Simulation summary

crystal  symmetry  system  functional  result
CuCr2S4  I41/amd  +2% biaxial strain in the (001) plane, other dimensions held  PBEsol  mean density of states in a window of roughly ±0.4 eV centred on EF 0.449 states/eV per atom; spin polarization near the Fermi level 80.27 %; largest atomic spin magnetic moment 2.676 μ_B; half-trace of the in-plane stress tensor (compression negative) 4.312 GPa
TaNb6WC4  P3m1, #156  +1% biaxial strain parallel to (0001), zero out-of-plane strain  r2SCAN  mean density of states in a window of roughly ±0.4 eV centred on EF 0.389 states/eV per atom; strain-induced change in total energy 5.097 meV/atom; half-trace of the in-plane stress tensor (compression negative) 5.749 GPa
full-Heusler YPd2Bi  -  -  r2SCAN  mean density of states in a window of roughly ±0.4 eV centred on EF 0.301 states/eV per atom
Rb2CoF4  I4/mmm, #139  ferromagnetic configuration  PBEsol  mean density of states in a window of roughly ±0.4 eV centred on EF 0.512 states/eV per atom; spin polarization near the Fermi level -99.38 %; largest atomic spin magnetic moment 2.615 μ_B
TiTa2Mo  Pm-3m, #221  -  rMS-RPBEl  mean density of states in a window of roughly ±0.4 eV centred on EF 1.344 states/eV per atom
Cu9In2Ge  P4/mmm, #123  +2% biaxial strain parallel to (110), zero out-of-plane strain  r2SCAN  mean density of states in a window of roughly ±0.4 eV centred on EF 0.303 states/eV per atom; strain-induced change in total energy 9.549 meV/atom; half-trace of the in-plane stress tensor (compression negative) 5.421 GPa
Ga4N2PAs  P3m1  P3m1 order with 20% unlike pairs  PBEsol  mean density of states in a window of roughly ±0.4 eV centred on EF 0.079 states/eV per atom; energy relative to the P3m1 ordering with 40% unlike pairs -18.47 meV/atom
HfVNi4  Pmmn, #59  -  PBEsol  mean density of states in a window of roughly ±0.4 eV centred on EF 0.729 states/eV per atom